Calculated properties

RPBE on r2SCAN+rVV10 geometries predicts that single Ta atom on freestanding pristine monolayer 1H-MoTe₂ (remark: the same calculation in r2SCAN+rVV10 missed its lab check) has a binding energy (at its deepest site, against the free atom, positive if bound) of 5.27 eV.
rev-vdW-DF2 on r2SCAN+rVV10 geometries predicts that one Re atom on free-standing pristine hexagonal bilayer SiO2 (remark: the same calculation in r2SCAN+rVV10 missed its lab check; a second code binds it more weakly) has a binding energy (at its deepest site, against the free atom, positive if bound) of 0.13 eV and an energy relative to the free atom (at the transition state for passing through) of 1.33 eV.
RPBE on r2SCAN+rVV10 geometries gives one Sc adatom on freestanding monolayer h-BN with a ring vacancy of six atoms (remark: the same calculation in r2SCAN+rVV10 missed its lab check) a binding energy (at its deepest site, against the free atom, positive if bound) of 6.70 eV and an energy relative to an adatom on the pristine sheet (at its deepest site) of -6.77 eV.
PBEsol on rescaled r2SCAN geometries predicts that the substitutional Al-Cl pair (both on Cu sites) in Cu in Fm3̄m (108-site supercell, 4.46 Å apart, on lattice sites 4.37 Å apart, sharing 2 host neighbours) (remark: the same calculation in r2SCAN missed its lab check on indium's pairs in Cu and Ag) has a binding energy (positive if they attract) of -0.015 eV.